Computed values

Task: estimate the GGA-PBEsol result for AgBS2 [I-42d].
Answer: mean electron mass 0.37 electron masses

Q: What does r²SCAN give for ordered GaAlSTe1.5Se0.5 [P1]?
A: The mean electron mass is 0.49 electron masses.

Task: estimate the r²SCAN result for Al6P2As3Sb [P3m1].
Answer: mean electron mass 0.39 electron masses

Q: What does r²SCAN give for CsPbInCl6 [P312]?
A: The mean electron mass is 1.24 electron masses.

Q: What does LAK give for Rb3LuBr6 [R-3]?
A: The mean electron mass is 0.41 electron masses.

Q: What does PBEsol+D3(BJ) give for Na3H2F [P-3m1]?
A: The mean electron mass is 0.51 electron masses.

Q: What does GAM give for YCd2AsO6 [R3]?
A: The mean electron mass is 0.30 electron masses.

Q: What does TASK give for LiZrRuAs [F-43m]?
A: The mean electron mass is 0.55 electron masses.

Q: What does LDA (VWN) give for MgTiRhTl [F-43m]?
A: The mean electron mass is 1.22 electron masses.

Task: estimate the rVV10 result for ordered HfS0.5Se1.5 [P-1] (remark: doubtful).
Answer: mean electron mass 0.41 electron masses

Q: What does LDA (VWN) give for LaYO2Te [I4mm]?
A: The mean electron mass is 5.43 electron masses.

Task: estimate the LDA (VWN) result for Ca3SnSe4 [Cmmm] (remark: doubtful).
Answer: mean electron mass 0.43 electron masses

Task: estimate the PBEsol+D3 result for K2HgSiS3Se [Cm].
Answer: mean electron mass 0.24 electron masses

Task: estimate the r²SCAN result for TlCdFBr2 [P2_1/m].
Answer: mean electron mass 0.51 electron masses

Q: What does GGA-PBEsol give for Mg2ZrTiO6 [C2/m] (remark: doubtful)?
A: The mean electron mass is 0.91 electron masses.

Q: What does GGA-PBEsol give for GaAl2BN4 [Pm]?
A: The mean electron mass is 0.41 electron masses.

Task: estimate the TM result for SnPb3Cl8 [Cm].
Answer: mean electron mass 0.65 electron masses

Task: estimate the r²SCAN+D4 result for ordered CaSe0.2S0.6Te0.2 [Cm] (remark: doubtful).
Answer: mean electron mass 0.41 electron masses

Task: estimate the vdW-DF2 result for In2TeS4 [C2/m].
Answer: mean electron mass 0.37 electron masses

Task: estimate the EV93 result for MgGa2Se4 [I-42m].
Answer: mean electron mass 0.20 electron masses

Q: What does GGA-PBEsol give for LiIrSe2 [P-3m1]?
A: The mean electron mass is 0.29 electron masses.

Q: What does HSE give for BaCd2S3 [Immm]?
A: The mean electron mass is 0.18 electron masses.

Q: What does r²SCAN+D3(BJ)-ATM give for NaAgLiRhH6 [F-43m]?
A: The mean electron mass is 0.88 electron masses.

Measurements on Cd2GeO4 (amorphous) find an electron mass of 0.33 m_e.
Task: estimate the OFR2 result for Cd2GeO4 [I-42m].
Answer: mean electron mass 0.24 electron masses